First-principles data

* Cu$_3$Ga$_3$SiSe$_8$ (space group #81): HSE06 hybrid DFT lowest optical phonon at the zone centre (negative if imaginary) 58.22 cm⁻¹
* HfTiNbZn (space group #99): SevenNet-l3i5 (machine-learned potential) lowest optical phonon at the zone centre (negative if imaginary) 96.14 cm⁻¹